Simulation summary

monoclinic Li₄In₂GaAs (lithium indium gallium arsenide) (C2/m) / PBE+D3(BJ) / average DOS within approximately ±0.4 eV of the Fermi level 0.289 states/eV per atom
Ba2CaPbNb4O12 (Fmmm), neutral Nb vacancy, 40-atom cell / PBEsol / average DOS within approximately ±0.4 eV of the Fermi level 0.154 states/eV per atom
tetragonal LaCu₂Si₂ (lanthanum copper silicide) (I4/mmm), germanium substitutional on silicon (GeSi), 1 out of 10 / PBEsol / average DOS within approximately ±0.4 eV of the Fermi level 0.273 states/eV per atom
WMoCuAl5 (P4/mmm), neutral Al-on-Cu antisite, 32-atom cell / LDA (remark: doubtful) / average DOS within approximately ±0.4 eV of the Fermi level 0.250 states/eV per atom
rhombohedral TaS₂ (tantalum(IV) sulfide) (R3̄m), iodine substitutional on sulfur (IS) (site 2 of 2), 1 out of 16 / LDA / average DOS within approximately ±0.4 eV of the Fermi level 0.488 states/eV per atom
trigonal Zr₃Ta₃Al₂C₄ (zirconium tantalum aluminum carbide) (P3̄m1) / PBEsol / average DOS within approximately ±0.4 eV of the Fermi level 0.309 states/eV per atom
Cu1 I2 O2 Sr2, lanthanum substitutional on strontium (LaSr) in a sheet, with 25% lanthanum / PBE+D3(BJ) / average DOS within approximately ±0.4 eV of the Fermi level 0.090 states/eV per atom
orthorhombic Ru-Rh compound Ru₁₁Rh (Amm2), neutral ruthenium vacancy (VRu) (site 7 of 8), supercell of 36 atoms / r2SCAN+D3(BJ)-ATM / average DOS within approximately ±0.4 eV of the Fermi level 0.858 states/eV per atom
Co3NiB2 (Cmmm) / LDA / average DOS within approximately ±0.4 eV of the Fermi level 1.060 states/eV per atom / spin polarisation in the vicinity of the Fermi level -34.72 % / largest local magnetic moment (spin contribution) 0.776 μ_B
tetragonal C1 Si6 Sn1 (P4̄2m), boron substitutional on silicon (BSi) (next to 1 C), 1 out of 24 / LDA / average DOS within approximately ±0.4 eV of the Fermi level 0.239 states/eV per atom
Zr2OsCu (P4/mmm) / PBE / average DOS within approximately ±0.4 eV of the Fermi level 0.743 states/eV per atom
cubic Hf (hafnium metal) (Fm3̄m) / PBE / average DOS within approximately ±0.4 eV of the Fermi level 1.499 states/eV per atom